DFT results

DFT (PBEsol) predicts that a (0001)-oriented film of Ti2W3 (roughly 9 Å in thickness, corresponding to a {111} face of the cubic parent) has a density of electronic states g(E) within roughly 0.2 eV on either side of the Fermi level of 1.276 states/eV per atom.
r2SCAN meta-GGA predicts that MgSc2Hf (space group R-3m) has a lattice parameter a of 3.230 Å and a lattice parameter c of 31.48 Å.
PET-MAD-S 1.6 (machine-learned potential) predicts that Mo2WPt12 (space group I4/m) has a volume of 15.2 Å³/atom.
HSE06 hybrid DFT predicts that a (010)-oriented Ga5PAs2Sb2 surface (space group Cm) (4.1 Å thin film) has a computed energy gap of 2.02 eV.